Computed values

[r2SCAN-D4/SMD//B3LYP-D4] aqueous reaction H3PO4 + [Si(OH)3(OGa(OH)3)]⁻ → [P(O)(OH)2(OGa(OH)3)]⁻ + Si(OH)4, 1 M undissociated species in pure water, implicit solvent only (remark: checked against only a few measurements): change in Gibbs energy on reaction at 25 °C = -37.3 kJ mol⁻¹
[harmonic transition-state theory on r2SCAN+rVV10//rev-vdW-DF2] elementary step NH3* + O* → NH2* + OH* on Mo(110) (remark: the same calculation in rev-vdW-DF2 missed its lab check on barriers; the barrier may be too low, as DFT didn't follow the whole path; a lower minimum lies just before the saddle): log₁₀(k1/s⁻¹), forward step, per site with θ = 1 for each adsorbed reactant, T = 200 °C = 3.0, log₁₀(k1/s⁻¹), forward step, per site with θ = 1 for each adsorbed reactant, T = 300 °C = 4.6, log₁₀(k1/s⁻¹), forward step, per site with θ = 1 for each adsorbed reactant, T = 400 °C = 5.7
[r2SCAN on r2SCAN+rVV10 geometries] bare β-Si3N4(0001), surface Si atom (bonded to 3 N, and to Cl of the adsorbate; 0.3 Å below the adsorbate-free surface's top heavy atom) beside reacted BCl3 (split into BCl2 (on N and Si) and Cl (on Si)), coverage 0.67 per nm² (remark: the surface is metastable, as it has a lower form; other products may be lower): Bader charge on Si in the ground state = 2.97 e, Si Bader charge (core-hole state, incl. hole charge) = 2.76 e
[HSE06 on r2SCAN+rVV10 geometries] tetragonal (P42/nmc) HfO2 with Al on 6.25% of the cation sites and compensating vacancies on 1.56% of the O sites, clamped to the polar phase's (001) plane at +1% biaxial strain, in its own lowest orientation, one quasi-random Hf30Al2O63 cell (remark: not checked against measurements; the tetragonal cell is distorted, and is tetragonal only on average): highest occupied energy level vs. that of the ferroelectric Pca2_1 film, aligned on the anions = -0.08 eV, E_CBM − E_CBM(polar Pca21 film), aligned at the anions = 0.49 eV
[rev-vdW-DF2//r2SCAN+rVV10] SiH(NMe2)3 adsorbed on bare β-Ga2O3(010), coverage 0.73 per nm², intact (remark: not checked against measurements; the surface is metastable, as it has a lower form; at best metastable, as a reacted form is lower in r2SCAN+rVV10): adsorption energy E_ads (negative = exothermic) = -2.81 eV
[PBEsol ΔSCF on r2SCAN+rVV10 geometries] clean CoSi2(111) with the surface stacking sequence Si/Co/Si, C atom (bonded to H, N and C) of intact adsorbed pyrrole, 0.91 nm⁻² coverage (remark: its lab check passed, but had no case like this): C 1s core-level binding energy (CLBE, Fermi-level reference, aligned to one measured peak) = 285.13 eV
[HISS] 4H-carborundum, defect pair of a hydrogen interstitial and a hydrogen interstitial (H_i–H_i), total magnetic moment 1 μB for q = -1 and 0 μB for q = -2 (remark: one charge is never the lowest (negative U); the pair isn't bound at some charges; this method missed its lab check): (-/2-) level relative to the valence band maximum = 1.84 eV, (-/2-) level's depth below the conduction band minimum = 1.84 eV
[r2SCAN meta-GGA] interfacial H at coincident Mo(110)/w-AlN(000-1) (N-terminated), solute coverage 1 atom per 0.84 nm², 6:5 coincidence cell, 19.5° rotation, AlN strained 1.4% and -0.6% (remark: not checked against measurements; an idealized interface, with no sites tried inside the AlN; includes a transfer of charge that parted faces wouldn't have): fracture-surface segregation energy of an interstitial solute relative to bulk Mo, solute on the AlN side (negative if bound) = -3.08 eV